Formula; Space group; Case; Theory; Remark; Result
MgAu₆; P4/mmm, No. 123; point defect In_Au (8-fold site), on 1 of 24 sublattice sites; SCAN+rVV10; -; average DOS within approximately ±0.4 eV of the Fermi level 0.280 states/eV per atom
La2Pd5Ge2; P4/mmm; neutral Pd vacancy (12-fold site), 36-atom cell, from the pure elements; DFT (PBEsol); -; defect formation enthalpy ΔH_f 1.12 eV
V₂Cu; Fmmm, No. 69; -; DFT (PBEsol); -; average DOS within approximately ±0.4 eV of the Fermi level 0.863 states/eV per atom
Ta₂VSi₂; P4/mbm, No. 127; point defect Cr_V, on 1 of 6 sublattice sites; PBEsol+SOC; doubtful; "average DOS within approximately ±0.4 eV of the Fermi level 0.640 states/eV per atom; net spin magnetic moment per cell 2.341 Bohr magnetons; largest atomic spin magnetic moment 1.791 Bohr magnetons"